## β-trisilicon tetranitride, P_Si, charge 0, spin 1/2, about C1 symmetry, nucleus: N with 1 P at 1.67 Å and 2 Si at 1.74 to 1.76 Å, 1.67 Å from the atom with the most spin
r2SCAN on HSE06 geometries results
remark: this charge is never the stable one; in a test radical the isotropic part was over 25% off the all-electron value
a_iso(¹⁴N): 67.8 MHz
b(¹⁴N) in A∥ = a + 2b: 3.43 MHz

## alpha-gallium mononitride, Ge_N, charge +2, spin 3/2, about C3v symmetry, nucleus: N with 4 Ga at 1.90 to 1.96 Å, 3.32 Å from the atom with the most spin, mean of 3 alike
PBEsol on HSE06 geometries results
a_iso(¹⁴N): 2.69 MHz
b(¹⁴N) in A∥ = a + 2b: 1.38 MHz
¹⁴N NQCC: 0.44 MHz
local spin population from Voronoi analysis: 0.079 electrons

## sinoite (disilicon dinitride oxide), Al_Si, charge 0, spin 1/2, about C1 symmetry, nucleus: N with 2 Si at 1.68 to 1.70 Å and 1 Al at 1.81 Å, 2.89 Å from the atom with the most spin
DD-PBE0 on HSE06 geometries results
a_iso(¹⁴N): 5.62 MHz
b(¹⁴N) in A∥ = a + 2b: 2.35 MHz
¹⁴N NQCC: -1.45 MHz
local spin population from Voronoi analysis: 0.042 electrons

## wurtzite aluminium nitride (P63mc), O_N-V_Al pair, charge +1, spin 3/2, about Cs symmetry, nucleus: N with 3 Al at 1.88 to 1.90 Å, with the most spin, mean of 3 alike
DD-PBE0 on HSE06 geometries results
remark: a state with opposed spins is lower; the ground state is unsure
a_iso(¹⁴N): 8.46 MHz
b(¹⁴N) in A∥ = a + 2b: 12.6 MHz
¹⁴N NQCC: 5.74 MHz
local spin population from Voronoi analysis: 0.853 electrons

## BN (boron nitride) (F-43m), C_N, charge 0, spin 1/2, about C3v symmetry, nucleus: N with 4 B at 1.53 to 1.58 Å, 2.62 Å from the atom with the most spin, mean of 3 alike
DD-PBE0 on HSE06 geometries results
a_iso(¹⁴N): 3.79 MHz
b(¹⁴N) in A∥ = a + 2b: 2.73 MHz
¹⁴N NQCC: 0.39 MHz
local spin population from Voronoi analysis: 0.040 electrons